First-principles data

We ran DD-RSH-CAM on trigonal HfO<sub>6</sub>Sn<sub>2</sub> in P-31m, No. 162 and found that its calculated direct band gap is 6.121 eV.

We ran HSE on rhombohedral Fe<sub>3</sub>Y<sub>2</sub>Zn in R-3m, No. 166 (remark: doubtful) and found that its elastic constant C<sub>11</sub> is 37.74 GPa, its elastic constant C<sub>12</sub> is 77.12 GPa, its elastic constant C<sub>13</sub> is 50.75 GPa, its elastic constant C<sub>33</sub> is 122.8 GPa and its elastic constant C<sub>44</sub> is -66.61 GPa.

We ran GGA-PBEsol on monoclinic Pb<sub>5</sub>SrTe<sub>6</sub> in C2/m, No. 12 (biaxially strained by +4.5% in the (010) plane) and found that its strain energy per atom is 30.89 meV atom⁻¹ and its mean biaxial stress (tension positive) is 3.017 GPa.

When rhombohedral Co<sub>3</sub>Y<sub>2</sub>Zn in R-3m, No. 166 is calculated with PBEsol+DMFT, the highest long-lived on-site d-electron moment in the paramagnetic (PM) phase is 0.386 μ_B, the instantaneous d-shell moment (maximum over sites) is 1.469 μ_B and the quasiparticle mass enhancement is 1.613.

When cubic RhTeY in F-43m, No. 216 is calculated with DFT-LDA, the softest optical mode frequency at q = 0 (negative if unstable) is 150.6 cm^-1.

When Mn2CoPt9 in P-3m1 is calculated with PET-OMat-S (machine-learned potential) (remark: not the ground state), the elastic constant C<sub>44</sub> is 63.05 GPa, the Poisson's ratio (Voigt–Reuss–Hill average) is 0.342, the polycrystalline longitudinal elastic wave velocity v<sub>l</sub> is 4.140 km/s, the shear sound speed (polycrystalline) is 2.031 km/s and the elastic Debye temperature θ<sub>D</sub> is 275.5 K.

We ran BEEF-vdW on Mg2CuGaSe4 in I-42m and found that its CBM effective mass is 0.14 m0.

When orthorhombic MgPb<sub>2</sub>SSe<sub>2</sub> in Imm2, No. 44 (+1.5% axial strain along [100] at fixed cross-section) is calculated with optB88-vdW, the calculated energy gap is 0.9 eV.

We ran r2SCAN+D3(BJ) on Sn3Ge2Si in I-4m2 and found that its formation energy is 0.1 eV atom⁻¹.

We ran GGA-PBEsol on hexagonal Ag<sub>2</sub>B in P6<sub>3</sub>/mmc, No. 194 and found that its formation energy is 0.7 eV atom⁻¹.

When hexagonal Al<sub>3</sub>CuIrNiZr<sub>3</sub> in P-6, No. 174 is calculated with r²SCAN, the phonon-limited basal-plane resistivity at 300 K is 455.2 uOhm cm, the c-axis resistivity due to electron-phonon scattering at 300 K is 16.97 uOhm cm, the EPC constant λ is 0.325 and the mean free path of electrons at 300 K is 7.290 nm.

We ran GGA-PBEsol on trigonal Hg<sub>4</sub>Se<sub>5</sub>TeZn<sub>2</sub> in P3m1, No. 156 (biaxially strained by +1% in the (10-10) plane) (remark: without LO-TO splitting) and found that its highest optical phonon frequency at Γ is 212 cm^-1.

When rhombohedral MgS<sub>2</sub>Zn in R-3m, No. 166 is calculated with DD-PBE0, the calculated energy gap is 3.3 eV.

When rhombohedral IrLiO<sub>2</sub> in R-3m, No. 166 is calculated with MACE-MPA-0 (machine-learned potential) (remark: without LO-TO splitting), the highest optical phonon frequency at Γ is 468 cm^-1.

When orthorhombic Ga<sub>4</sub>NP<sub>3</sub> in Pmm2, No. 25 is calculated with r2SCAN+SOC, the calculated direct band gap is 0.330 eV.

When trigonal Ge<sub>3</sub>Si in P3m1, No. 156 (biaxially strained by -1% in the (0001) plane) is calculated with r²SCAN, the V/N is 22 Å3/atom.

We ran HSE on Ge7S2Se2Te3 in C2/m and found that its calculated direct band gap is 0.399 eV and its hole effective mass (harmonic mean over directions) is 0.053 m0.

We ran r2SCANh on cubic AlP (biaxially strained by -0.8% in the (111) plane) and found that its calculated direct band gap is 4.500 eV. Experimentally, unstrained AlP (zincblende, F-43m) has a smallest direct gap of 3.63 eV (at zone centre, extrapolated to 0 K).

When rhombohedral CaI<sub>3</sub>K in R-3, No. 148 is calculated with PET-OMat-S (machine-learned potential), the bulk modulus B is 12 GPa.

When Ti4MoWAl6 in C2/m (+0.8% uniaxial strain along [010]) is calculated with r2SCAN+SOC, the density of states within about 0.4 eV of the Fermi energy is 0.578 states/eV per atom, the strain energy per atom is 0.372 meV atom⁻¹ and the tension-positive uniaxial stress is 1.213 GPa.

We ran r²SCAN on Na2InAsIBr5 in P1 and found that its hole effective mass (harmonic mean over directions) is 0.341 m0.

We ran GGA-PBEsol on orthorhombic Mg<sub>2</sub>O<sub>3</sub>Zn in Cmcm, No. 63 and found that its formation energy is -2.4 eV atom⁻¹.

We ran GGA-PBEsol on cubic HgMg<sub>3</sub>S<sub>4</sub> in P-43m, No. 215 (remark: doubtful) and found that its hole effective mass (harmonic mean over directions) is 0.522 m0.

When trigonal K<sub>3</sub>Na<sub>2</sub>RbSb<sub>2</sub> in P3m1, No. 156 is calculated with GGA-PBEsol (remark: without LO-TO splitting), the highest optical phonon frequency at Γ is 151 cm^-1.

We ran r²SCAN on Y6SnGeC2 in Fm-3m and found that its softest optical mode frequency at q = 0 (negative if unstable) is 45.42 cm^-1.

When monoclinic CNRu<sub>2</sub>Ti<sub>2</sub> in Pm, No. 6 is calculated with r²SCAN, the mean distance d<sub>avg</sub> of the 3 nearest atoms from the Ru site is 2.048 Å.

When monoclinic Pb<sub>3</sub>S<sub>5</sub>SeSn<sub>3</sub> in Cm, No. 8 is calculated with MACE-MPA-0 (machine-learned potential) (remark: without LO-TO splitting), the highest optical phonon frequency at Γ is 223 cm^-1.

When Mg2LiTlSe4 in Cm is calculated with mTASK, the calculated energy gap is 1.5 eV.

We ran DFT-LDA on tetragonal NiPtTiZn in I-4m2, No. 119 (ε_[100] = -1.5%, uniaxial) and found that its calculated energy gap is 0.0 eV.

We ran GGA-PBEsol on monoclinic Al<sub>3</sub>Bi<sub>3</sub>Cd<sub>3</sub>S<sub>2</sub>Se in Cm, No. 8 and found that its formation energy is -0.3 eV atom⁻¹.

When orthorhombic OSSc in Cmce, No. 64 is calculated with GGA-PBEsol (remark: doubtful), the CBM effective mass is 0.67 m0.

When tetragonal Be<sub>2</sub>SSe in I-42d, No. 122 (ε_[100] = +0.8%, uniaxial) is calculated with HSE, the calculated energy gap is 3.7 eV.